[HISS+SOC] monoclinic Ba₂Li₂S₅Zr(010) (C2/m), t_film = 8.0 Å: theoretical energy band gap = 3.43 eV
[r2SCAN] Ag2Cr2O7 (C2/m), Nb substituting for Cr, 1 in 6 (remark: doubtful): energy of substitution = -1.73 eV
[PBEsol] tetragonal CoFe₃ (I4/mmm), neutral O in an interstitial position (Oᵢ), 32-atom simulation cell: maximum host-atom displacement = 0.249 angstrom
[PBEsol] MgN₂Zr, (001) slab, ~11 Å slab cut parallel to {11-20} of the hexagonal parent structure, with Ca occupying the outermost Mg sites: average nearest-neighbor distance = 2.086 angstrom, thickness t measured between outermost atomic centres = 9.650 angstrom, distance from a substituted site to the nearest host atom in the film = 2.275 angstrom
[r2SCAN] hexagonal AlIrU(101̄0) (P6̄2m), t_film = 17.7 Å: average DOS within approximately ±0.2 eV of the Fermi level = 0.836 states/eV per atom, electron spin polarization in an energy window around E_F = 27.12 %, largest local spin magnetic moment μ_spin = 2.501 Bohr magnetons
[HSE06] rhombohedral CuGdO₂(112̄0) (R3̄m), t_film = 3.6 Å: electron affinity (EA) = 1.73 eV
[PBEsol] monoclinic Ga₂O₇Ti₂ (P2₁/c): average electron effective mass = 2.78 m_e
[PET-OMat-S (machine-learned potential)] orthorhombic ordered Hf₂Te₀.₂₅Se₀.₂₅S₀.₅ (Imm2): polycrystalline shear modulus in the Voigt-Reuss-Hill approximation = 67.62 GPa, Young's modulus (Voigt–Reuss–Hill average) = 170.6 GPa, largest normal-mode wavenumber at the simulation cell's Brillouin-zone center = 308.0 cm-1, enthalpy of mixing ΔH_mix from the P6̄m2 end members Hf₄SeS and Hf₄TeS = 14.06 meV per atom, ν_H = 0.261, polycrystalline P-wave velocity = 4.313 km/s
[PBEsol] Ni3Au2CuSn6 (P-31m), neutral Ni-on-Au antisite, 36-atom cell: average DOS within approximately ±0.4 eV of the Fermi level = 0.435 states/eV per atom
[PBEsol] orthorhombic Nb₄Pt (Fmmm): average DOS within approximately ±0.4 eV of the Fermi level = 0.981 states/eV per atom
[PBEsol] TaNbV2O6 (R3), Mo substituting for V (site 1 of 2), 1 in 8: energy of substitution = 1.38 eV
[PET-OMat-S (machine-learned potential)] cubic AuGeLa₂ (Fm3̄m) (remark: without LO-TO splitting): ω_max(Γ) = 114 cm-1
[HSEsol] cubic AuPSr (P2₁3): theoretical energy band gap = 1.12 eV
[HSE06] rhombohedral BrClCs₂F₁₂ (R3̄) (remark: doubtful): average electron effective mass = 5.74 m_e
[r2SCAN] MoPt9In2 (P4/mmm), Zn substituting for Pt (site 3 of 4), 1 in 18: energy of substitution = 0.00 eV
[MS-PBEl] rhombohedral trimagnesium dibismuthide(0001) (R3̄c), t_film = 11.5 Å (remark: doubtful: it includes the strain energy of another functional's geometry): surface energy = 0.32 J m⁻²
[rMS-RPBEl] Ta9As2Te16 (P1), middle pair: average DOS within approximately ±0.4 eV of the Fermi level = 0.369 states/eV per atom
[r2SCAN+D3(BJ)] tetragonal Hf₃Te₂ (I4/mmm), Ta substituting for Hf (TaHf) (13-fold site), on 1 of 15 sublattice sites: average DOS within approximately ±0.4 eV of the Fermi level = 0.485 states/eV per atom
[r2SCAN] SnPb3F12 (P4/mmm): average electron effective mass = 0.46 m_e
[r2SCAN] orthorhombic FePt₂V(100) (Pmmn), t_film = 8.6 Å (remark: doubtful): average nearest-neighbor distance = 2.610 angstrom, z_max − z_min of the slab's atomic positions = 6.558 angstrom, minimum interatomic distance = 2.589 angstrom
[HSE06] tetragonal Al₂IrRh₃W₂ (I4mm): ΔH_f = -0.77 eV atom⁻¹
[MACE-MPA-0 (machine-learned potential)] monoclinic Pb₃S₂Te (C2/c): ΔH_f = -0.47 eV atom⁻¹
[LDA] Cd3HgS2Te2 (R3m), Bi substituting for Te (next to 1 Cd and 3 Hg), 1 in 8 (remark: doubtful: it includes the strain energy of another functional's geometry): energy of substitution = 1.10 eV
[PBEsol] trigonal ordered Mg₀.₅Cd₀.₂₅Zn₀.₂₅Se(112̄0) (P3m1), t_film = 8.3 Å: theoretical energy band gap = 2.12 eV